Simulation summary

[LDA] Be and Zr co-doped wurtzite GaN (16.7% and 16.7% of cation sites, respectively), zero pressure, one Ga32Be8Zr8N48 SQS (remark: the same calculation in r2SCAN+rVV10 missed its lab check): high-frequency dielectric constant perpendicular to the c axis = 6.37, ion-clamped dielectric constant parallel to c = 6.53
[PBEsol + defect scattering theory] NiAl (space group Pm-3m, no. 221), Al_Ni defect (remark: not checked against measurements): Δρ0/c in the dilute limit = 2.73 μΩ cm per at.%
[CCSD(T)//ωB97X-D3(BJ)] the gas-phase dissociative ionization e⁻ + TMDSO → (CH3)2SiHOSi(CH3)2 + H⁺ + 2 e⁻, parent molecule: 1,1,3,3-tetramethyldisiloxane (remark: not checked against measurements): 0 K thermochemical threshold energy = 17.63 eV
[rev-vdW-DF2//r2SCAN+rVV10] amorphous AlOF, reaction Al(TMEDA)* + 3 F* → Al vacancy + AlF3(TMEDA)(g) (TMEDA = tetramethylethylenediamine) at a top Al atom (originally bonded to 4 F and 2 O), in a rebuilt form of the surface, 1.39 nm² cell (remark: not checked against measurements; a state may be metastable; one site of one small amorphous model): energy change on desorption of the etch product = 4.09 eV
[LDA] (Mg, Ta) co-doped BaTiO3 perovskite (1 Mg and 2 Ta on Ti sites per 8 f.u.), most stable configuration found, fully relaxed, monoclinic Cm, pseudocubic a ≤ b ≤ c (remark: the same calculation in PBEsol on the r2SCAN+rVV10 structure missed its lab check): optical dielectric constant along the a axis = 5.67, ion-clamped dielectric constant along b = 5.67, ε^∞_cc = 5.61
[HSE06 on r2SCAN+rVV10 geometries] vacancy-compensated Sr-doped Pca2₁ HfO2, Sr on 3.12% of cation sites and vacancies on 1.56% of O sites, (001) epitaxial film, biaxial strain of 0%, alloy modelled by one Hf31SrO63 SQS, spatially uniform switching by oxygen transit through the metal planes, via Pbcm: calculated electronic band gap (at the transition state) = 4.97 eV
[HSE06] arsenic dangling-bond site (2 Ga + 1 In back bonds) with extra F near the interface that Al2O3 forms with the (110) surface of In0.5Ga0.5As, 1.0 Å deep in In0.5Ga0.5As from interface 2, the bottom (110) face of In0.5Ga0.5As in contact with Al2O3 (remark: one site in one model; the site was built around H, so may be tight; a lower structure may be missing; the passivant also bonds to other atoms; not checked against measurements): Eb(F) at constant q = 0 (vs. free F atom, Eb > 0 means bound) = 3.43 eV, binding energy of F in the p-type limit (EF at the In0.5Ga0.5As VBM, free-atom reference, positive if bound) = 3.31 eV, F binding energy relative to the gas-phase atom (positive when bound, EF midway between the VBM and CBM of In0.5Ga0.5As) = 3.05 eV
[rev-vdW-DF2] reaction Ru(dmbd)(CO)3* → Ru(CH3C(CH)C(CH2)CH3)(CO)3* + H* on Ru(0001) precovered with 7.5 H per nm², 1.59 nm² cell, dmbd: 2,3-dimethylbutadiene (remark: this method missed its lab check on clean surfaces' barriers; a ligand is bound by another atom than usual; DFT didn't follow the whole path): reaction barrier measured from the adsorbed reactant = 0.47 eV
[ωB97M-V//r2SCAN+rVV10] α-cristobalite SiO2(101) with 4.9 single Si-OH groups per nm², reaction O-AlMe2* + H2O → O-AlMe(OH)* + CH4 (co-reactant's ligand exchange; following O-H* + AlMe3 → O-AlMe2* + CH4; the grafted Al is bonded to one O and one OH of the surface), 1.63 nm² supercell (remark: not checked against measurements): adsorption energy before reaction (negative if bound) = -0.89 eV, reaction energy from separated reactants to separated products = -1.48 eV, reaction energy for the lowest-energy site found, between separated reactants and separated products = -1.82 eV, reaction energy to the adsorbed product state, referenced to the separated reactants, before desorption = -1.13 eV
[DD-RSH-CAM] GaP, Mg_i defect (remark: a lower state may be missing; this method missed its lab check): transition level ε(+2/0) measured from the VBM = 1.84 eV, transition level ε(+2/0) measured down from the CBM = 0.47 eV
[ωB97M-V//ωB97X-D3(BJ)] gas-phase ligand exchange Pt(MeCp)(CH3)3 + SiH2I2 → Pt(MeCp)(CH3)2I + SiH2ICH3: Eckart κ(T) for the highest transition state at T = 100 °C = 1, Eckart κ(T) for the highest transition state at T = 200 °C = 1, Eckart κ(T) for the highest transition state at T = 300 °C = 1, Eckart κ(T) for the highest transition state at T = 400 °C = 1
[CCSD(T)//ωB97X-D3(BJ)] the gas-phase ion-pair formation e⁻ + CH2CHO → HCO⁺ + CH2⁻ + e⁻, parent molecule: vinoxy radical (remark: not checked against measurements): 0 K thermochemical threshold energy = 11.68 eV
[r2SCAN+rVV10] aluminum- and gadolinium-doped HfO2 in the nonpolar Pbcn o-phase (3.12% and 3.12% of cation sites, respectively) with a compensating oxygen deficiency of 1.56% of the O sites, zero pressure, one Hf30AlGdO63 SQS (remark: not checked against measurements): shortest pseudocubic lattice parameter = 4.951 Å, intermediate pseudo-cubic cell parameter = 5.178 Å, longest pseudocubic lattice parameter = 5.626 Å
[scalar-relativistic Hartree-Fock] two-atom system of uncharged Nb and Ir in free space, lowest electronic state found, relative to the separated-atom limit (remark: not checked against measurements): interaction energy ΔE_int at 0.35 Å = 10592.3 eV, interaction energy ΔE_int at 0.4 Å = 7274.9 eV, interaction energy ΔE_int at 0.45 Å = 5082.3 eV, interaction energy ΔE_int at 0.5 Å = 3590.5 eV, interaction energy ΔE_int at 0.6 Å = 1927.1 eV, interaction energy ΔE_int at 0.7 Å = 1111.2 eV
[r2SCAN with HSE06 band edges + a hydrogenic model with r2SCAN's band mass] Si, Li_i defect, best-case growth conditions for incorporation, μ_Li = -0.42 eV with the elemental standard state as zero (remark: a lower state may be missing; not checked against measurements): defect formation energy at the valence band maximum (q = 0) = 0.91 eV
[r2SCAN with HSE06 band edges + a polaron self-interaction correction] ordered Hf0.5Zr0.5O2 (space group Cmmm, no. 65), La_Hf defect (remark: less sure for a partly filled d or f shell; the host's gap may be too narrow; this method missed its lab check): acceptor ionization energy (0/-1) = 0.63 eV, transition level ε(0/-1) measured down from the CBM = 4.67 eV